Simulation summary

crystal; symmetry; system; theory; remark; density of states within about 0.4 eV of the Fermi level [states/eV per atom]
Y6C2N; C2/m; neutral Y vacancy (next to 3 C), 36-atom cell; r²SCAN+SOC; doubtful: the average over energy may be far from the value at the Fermi level itself, and can even change the other way; 0.689